Relaxed structures from a DFT study of these cases:
- the Co-F pair (Co on Cu's site and F on Cu's site) in Cu (Fm-3m); 108-site supercell
- Co on Cu's site in Cu (Fm-3m); 108-site supercell
- F on Cu's site in Cu (Fm-3m); 108-site supercell

They can include metastable forms, forms that only their symmetry keeps from distorting, and reference structures, such as a clean host or a free molecule. Many lattices were held, and may come from another functional. Learned potentials proposed many of the starting structures, and made any amorphous part.

A supercell with Co in place of Cu and F in place of Cu (1 Co, 106 Cu and 1 F atoms, net moment 2.1 μB), relaxed in r2SCAN:
108
Lattice="0 0 10.7158 10.7158 0 0 0 10.7158 0" pbc="T T T"
Cu 0.025 0.014 0
Cu 3.566 0 0.001
Co 7.14 0.02 0.002
Cu 1.798 1.799 0.001
Cu 5.336 1.804 0
Cu 8.955 1.809 0
Cu 0.013 3.583 0
Cu 3.566 3.578 0
Cu 7.14 3.576 0
Cu 5.344 5.349 0
Cu 1.79 5.354 0
Cu 8.936 5.364 0
Cu 3.559 7.133 0.001
Cu 7.128 7.104 0.001
Cu 10.711 7.148 0
Cu 1.774 8.926 0.001
Cu 5.333 8.905 0.001
Cu 8.951 0.034 1.826
Cu 0.009 1.791 1.787
Cu 3.566 1.789 1.79
Cu 7.147 1.791 1.777
Cu 1.786 3.576 1.79
Cu 5.353 3.576 1.789
Cu 8.936 3.579 1.791
Cu 0.002 5.363 1.786
Cu 3.566 5.358 1.791
Cu 7.145 5.357 1.791
Cu 1.78 7.145 1.786
Cu 5.352 7.136 1.788
Cu 8.934 7.123 1.806
Cu 0.012 8.928 1.798
Cu 3.566 8.926 1.791
Cu 7.112 8.912 1.835
Cu 1.785 10.714 1.789
Cu 5.357 10.714 1.774
Cu 3.573 0.004 3.569
Cu 7.143 0.005 3.569
Cu 1.788 1.789 3.576
Cu 5.356 1.787 3.568
Cu 8.931 1.801 3.583
Cu 0.006 3.574 3.574
Cu 3.571 3.572 3.575
Cu 7.14 3.572 3.57
Cu 8.933 5.345 3.587
Cu 1.786 5.359 3.574
Cu 5.353 5.355 3.576
Cu 0.001 7.145 3.573
Cu 3.57 7.139 3.574
Cu 7.145 7.135 3.578
Cu 1.799 8.928 3.585
Cu 5.345 8.931 3.582
Cu 8.934 8.928 3.571
Cu 0.008 10.714 3.577
Cu 1.791 0.002 5.358
Cu 5.357 0.005 5.358
Cu 8.931 0.004 5.358
Cu 0.005 1.787 5.358
Cu 3.575 1.789 5.358
Cu 7.14 1.788 5.358
Cu 1.791 3.573 5.358
Cu 5.354 3.568 5.358
Cu 8.93 3.569 5.358
Cu 0.006 5.357 5.358
Cu 3.57 5.353 5.358
Cu 7.14 5.352 5.358
Cu 1.788 7.14 5.358
Cu 5.355 7.14 5.358
Cu 8.933 7.139 5.357
Cu 0.006 8.928 5.357
Cu 3.577 8.931 5.359
Cu 7.14 8.93 5.358
Cu 3.573 0.004 7.147
Cu 7.144 0.005 7.147
Cu 1.788 1.789 7.14
Cu 5.356 1.787 7.149
Cu 8.931 1.801 7.134
Cu 0.006 3.573 7.141
Cu 3.571 3.572 7.141
Cu 7.14 3.572 7.145
Cu 8.933 5.344 7.128
Cu 1.786 5.358 7.141
Cu 5.353 5.354 7.139
Cu 0.002 7.144 7.142
Cu 3.57 7.139 7.141
Cu 7.145 7.134 7.137
Cu 1.799 8.928 7.13
Cu 5.345 8.93 7.136
Cu 8.936 8.927 7.142
Cu 0.008 10.714 7.139
Cu 8.954 0.037 8.888
Cu 0.01 1.792 8.929
Cu 3.566 1.789 8.926
Cu 7.147 1.79 8.939
Cu 1.786 3.577 8.926
Cu 5.353 3.576 8.927
Cu 8.936 3.579 8.925
Cu 0.003 5.362 8.929
Cu 3.566 5.358 8.926
Cu 7.145 5.356 8.925
Cu 1.781 7.143 8.93
Cu 5.351 7.134 8.929
Cu 8.936 7.119 8.907
Cu 0.017 8.927 8.916
Cu 3.566 8.926 8.926
Cu 7.108 8.91 8.878
Cu 1.785 10.714 8.928
Cu 5.356 10.715 8.943
F 8.53 9.172 10.68

A supercell with Co in place of Cu and F in place of Cu (1 Co, 106 Cu and 1 F atoms, net moment 2 μB), relaxed in r2SCAN:
108
Lattice="0 0 10.7158 10.7158 0 0 0 10.7158 0" pbc="T T T"
Co 7.162 0.027 0
F 5.408 1.218 0
Cu 1.791 1.795 0
Cu 8.948 1.81 0
Cu 0.012 3.587 0
Cu 3.573 3.57 0
Cu 7.15 3.57 0
Cu 5.355 5.336 0
Cu 1.781 5.367 0
Cu 8.94 5.366 0
Cu 0 7.146 0
Cu 3.562 7.132 0
Cu 7.139 7.133 0
Cu 1.778 8.917 0
Cu 5.339 8.898 0
Cu 8.93 8.918 0
Cu 0 10.715 0
Cu 3.514 10.687 0
Cu 1.783 0 1.793
Cu 8.933 0.01 1.78
Cu 0.011 1.796 1.789
Cu 3.543 1.795 1.82
Cu 7.18 1.81 1.83
Cu 1.793 3.579 1.787
Cu 5.356 3.575 1.793
Cu 8.938 3.58 1.786
Cu 7.142 5.348 1.783
Cu 0.003 5.36 1.788
Cu 3.573 5.354 1.786
Cu 1.781 7.14 1.79
Cu 5.355 7.136 1.79
Cu 8.927 7.137 1.786
Cu 3.564 8.919 1.791
Cu 7.14 8.932 1.771
Cu 10.712 8.929 1.784
Cu 5.346 10.676 1.862
Cu 7.154 0.002 3.575
Cu 1.775 1.79 3.588
Cu 5.358 1.794 3.578
Cu 8.953 1.791 3.586
Cu 0.007 3.582 3.574
Cu 3.577 3.577 3.575
Cu 7.147 3.58 3.578
Cu 1.786 5.362 3.574
Cu 5.361 5.368 3.582
Cu 8.934 5.36 3.573
Cu 3.567 7.139 3.575
Cu 7.15 7.142 3.565
Cu 10.71 7.146 3.572
Cu 1.776 8.923 3.575
Cu 5.359 8.912 3.585
Cu 8.928 8.93 3.564
Cu -0.001 10.715 3.568
Cu 3.56 10.712 3.584
Cu 0.005 1.788 5.358
Cu 3.569 1.789 5.358
Cu 7.153 1.789 5.358
Cu 1.789 3.581 5.358
Cu 5.362 3.581 5.358
Cu 8.938 3.579 5.358
Cu 0.001 5.367 5.358
Cu 3.572 5.36 5.358
Cu 7.151 5.363 5.358
Cu 1.777 7.144 5.358
Cu 5.363 7.145 5.358
Cu 8.931 7.148 5.358
Cu 3.565 8.922 5.358
Cu 7.152 8.928 5.358
Cu 10.706 8.927 5.358
Cu 1.777 10.71 5.358
Cu 5.36 10.711 5.358
Cu 8.937 10.714 5.358
Cu 7.154 0.002 7.141
Cu 1.775 1.79 7.128
Cu 5.358 1.794 7.138
Cu 8.953 1.791 7.13
Cu 0.007 3.582 7.142
Cu 3.577 3.577 7.141
Cu 7.147 3.58 7.137
Cu 1.786 5.362 7.142
Cu 5.361 5.368 7.134
Cu 8.934 5.36 7.143
Cu 3.567 7.139 7.141
Cu 10.71 7.146 7.144
Cu 1.776 8.923 7.141
Cu 5.359 8.912 7.131
Cu -0.001 10.715 7.148
Cu 3.56 10.712 7.132
Cu 7.15 7.142 7.15
Cu 8.928 8.93 7.152
Cu 1.783 0 8.923
Cu 8.933 0.01 8.936
Cu 0.011 1.796 8.927
Cu 3.543 1.795 8.896
Cu 7.18 1.81 8.886
Cu 1.793 3.579 8.929
Cu 5.356 3.575 8.923
Cu 8.938 3.58 8.93
Cu 7.142 5.348 8.932
Cu 0.003 5.36 8.928
Cu 3.573 5.354 8.93
Cu 1.781 7.14 8.926
Cu 5.355 7.136 8.926
Cu 8.927 7.137 8.93
Cu 3.564 8.919 8.925
Cu 7.14 8.932 8.945
Cu 10.712 8.929 8.932
Cu 5.346 10.676 8.854

A supercell with Co in place of Cu and F in place of Cu (1 Co, 106 Cu and 1 F atoms, net moment 2 μB), relaxed in r2SCAN:
108
Lattice="0 0 10.7158 10.7158 0 0 0 10.7158 0" pbc="T T T"
Co 7.143 0.002 0.002
Cu 10.692 0.001 0.001
Cu 1.765 1.832 0.004
Cu 5.364 1.791 0.001
Cu 8.928 1.794 0.001
Cu 3.58 3.572 0.001
Cu 7.154 3.58 0.001
Cu 10.708 3.58 0.001
Cu 1.784 5.355 0.001
Cu 5.366 5.358 0.001
Cu 8.935 5.356 0.001
Cu 3.579 7.139 0.001
Cu 7.158 7.134 0
Cu 10.708 7.132 0.001
Cu 1.751 8.872 0.003
Cu 5.373 8.922 0.001
Cu 8.931 8.923 0
Cu 1.765 0.004 1.832
Cu 5.364 0.001 1.791
Cu 8.928 0.001 1.794
Cu -0.001 1.786 1.786
Cu 3.581 1.812 1.812
Cu 7.14 1.789 1.789
Cu 1.788 3.575 1.793
Cu 5.36 3.574 1.787
Cu 8.926 3.573 1.791
Cu 3.574 5.358 1.79
Cu 7.143 5.358 1.789
Cu 10.713 5.355 1.791
Cu 1.787 7.138 1.794
Cu 5.362 7.142 1.785
Cu 8.928 7.141 1.79
Cu 3.584 8.904 1.813
Cu 7.143 8.928 1.788
Cu 10.713 8.931 1.788
Cu 3.58 0.001 3.572
Cu 7.154 0.001 3.58
Cu 10.708 0.001 3.58
Cu 1.788 1.793 3.575
Cu 5.36 1.787 3.574
Cu 8.926 1.791 3.573
Cu 3.574 3.587 3.587
Cu 7.142 3.575 3.575
Cu 10.709 3.573 3.573
Cu 1.781 5.357 3.575
Cu 5.362 5.36 3.575
Cu 8.925 5.358 3.576
Cu 3.574 7.132 3.584
Cu 7.144 7.143 3.574
Cu 10.709 7.141 3.572
Cu 1.788 8.924 3.574
Cu 5.362 8.931 3.573
Cu 8.927 8.926 3.573
Cu 1.784 0.001 5.355
Cu 5.366 0.001 5.358
Cu 8.935 0.001 5.356
Cu 3.574 1.79 5.358
Cu 7.143 1.789 5.358
Cu 10.713 1.791 5.355
Cu 1.781 3.575 5.357
Cu 5.362 3.575 5.36
Cu 8.925 3.576 5.358
Cu 3.572 5.361 5.361
Cu 7.146 5.36 5.36
Cu 10.708 5.357 5.357
Cu 1.781 7.141 5.356
Cu 5.363 7.145 5.36
Cu 8.927 7.141 5.358
Cu 3.575 8.927 5.357
Cu 7.145 8.929 5.358
Cu 10.714 8.927 5.354
Cu 3.579 0.001 7.139
Cu 7.158 0 7.134
Cu 10.708 0.001 7.132
Cu 1.787 1.794 7.138
Cu 5.362 1.785 7.142
Cu 8.928 1.79 7.141
Cu 3.574 3.584 7.132
Cu 7.144 3.574 7.143
Cu 10.709 3.572 7.141
Cu 1.781 5.356 7.141
Cu 5.363 5.36 7.145
Cu 8.927 5.358 7.141
Cu 3.573 7.133 7.133
Cu 7.146 7.144 7.144
Cu 10.711 7.14 7.14
Cu 1.786 8.923 7.137
Cu 5.363 8.933 7.143
Cu 8.93 8.926 7.14
Cu 1.751 0.003 8.872
Cu 5.373 0.001 8.922
Cu 8.931 0 8.923
Cu 3.584 1.813 8.904
Cu 7.143 1.788 8.928
Cu 10.713 1.788 8.931
Cu 1.788 3.574 8.924
Cu 5.362 3.573 8.931
Cu 8.927 3.573 8.926
Cu 3.575 5.357 8.927
Cu 7.145 5.358 8.929
Cu 10.714 5.354 8.927
Cu 1.786 7.137 8.923
Cu 5.363 7.143 8.933
Cu 8.93 7.14 8.926
Cu 3.586 8.901 8.901
Cu 7.146 8.929 8.929
Cu 10.713 8.926 8.926
F 3.093 10.65 10.65

A supercell with Co in place of Cu and F in place of Cu (1 Co, 106 Cu and 1 F atoms, net moment 2.1 μB), relaxed in r2SCAN:
108
Lattice="0 0 10.7158 10.7158 0 0 0 10.7158 0" pbc="T T T"
Cu 1.801 1.784 0.012
Cu 5.346 1.784 0.012
Cu 0.007 3.573 0.002
Cu 3.573 3.574 0.001
Cu 7.143 3.571 0.002
Cu 1.787 5.363 0.002
Cu 5.356 5.361 0.002
Cu 8.932 5.371 0.012
Cu 0.004 7.149 0
Cu 3.57 7.146 0.004
Cu 7.142 7.147 0.001
Cu 1.786 8.933 0
Cu 5.354 8.926 0.001
Cu 8.933 8.92 0.008
Cu 3.575 10.711 0.002
Cu 0.006 1.785 1.783
Cu 3.573 1.785 1.792
Cu 7.141 1.785 1.785
Cu 1.786 3.575 1.785
Cu 5.354 3.574 1.785
Cu 8.932 3.576 1.784
Cu 0.003 5.362 1.786
Cu 3.567 5.361 1.785
Cu 7.14 5.359 1.783
Cu 1.785 7.147 1.785
Cu 5.351 7.142 1.785
Cu 8.931 7.143 1.789
Cu 0.002 8.932 1.785
Cu 3.567 8.925 1.785
Cu 7.141 8.926 1.784
Cu 1.784 10.712 1.784
Cu 5.355 10.709 1.787
Cu 8.933 10.71 1.783
Cu 10.714 0.001 3.574
Cu 1.793 1.785 3.563
Cu 5.348 1.784 3.565
Cu 8.933 1.782 3.562
Cu 0.004 3.569 3.57
Cu 3.566 3.574 3.572
Cu 7.141 3.573 3.567
Cu 1.782 5.361 3.572
Cu 5.352 5.358 3.567
Cu 8.93 5.367 3.564
Cu 0.002 7.148 3.573
Cu 3.567 7.142 3.566
Cu 7.139 7.143 3.568
Cu 1.784 8.93 3.57
Cu 5.352 8.925 3.567
Cu 8.931 8.92 3.562
Cu 3.567 10.71 3.57
Cu 7.146 10.709 3.564
Cu 0.032 1.78 5.344
Cu 7.102 1.77 5.319
Cu 8.945 3.615 5.32
Cu 8.935 10.683 5.341
Cu 3.568 1.782 5.355
Cu 1.784 3.573 5.362
Cu 5.353 3.572 5.356
Cu 0.005 5.363 5.365
Cu 3.567 5.357 5.356
Cu 7.141 5.361 5.356
Cu 1.786 7.146 5.357
Cu 5.353 7.142 5.351
Cu 8.931 7.146 5.355
Cu 0.005 8.932 5.362
Cu 3.569 8.927 5.353
Cu 7.14 8.926 5.353
Cu 1.786 10.712 5.361
Cu 5.354 10.707 5.356
F 8.721 1.999 6.871
Cu 5.351 1.781 7.144
Cu 3.573 3.573 7.147
Cu 1.798 5.369 7.149
Cu 5.35 5.365 7.144
Cu 8.934 5.369 7.15
Cu 0.008 7.15 7.148
Cu 3.575 7.14 7.145
Cu 7.14 7.145 7.142
Cu 1.801 8.921 7.146
Cu 5.345 8.914 7.141
Cu 8.935 8.935 7.146
Cu 0.018 10.707 7.145
Cu 3.573 10.709 7.143
Cu 7.122 10.682 7.148
Cu 1.784 1.783 7.152
Cu 0.031 3.591 7.158
Cu 7.11 3.608 7.16
Cu 1.789 0.002 8.931
Cu 0.013 1.786 8.94
Cu 3.576 1.784 8.934
Cu 1.79 3.571 8.937
Cu 5.358 3.57 8.934
Cu 0.002 5.361 8.933
Cu 3.573 5.359 8.935
Cu 7.148 5.363 8.935
Cu 1.788 7.148 8.935
Cu 5.357 7.144 8.933
Cu 8.934 7.148 8.934
Cu 0.003 8.936 8.928
Cu 3.572 8.929 8.933
Cu 7.147 8.926 8.929
Cu 5.359 10.714 8.927
Cu 8.934 10.71 8.931
Cu 7.128 1.783 8.952
Cu 8.938 3.591 8.96
Cu -0.001 0.002 10.71
Cu 8.936 1.785 10.709
Co 7.148 10.714 10.711
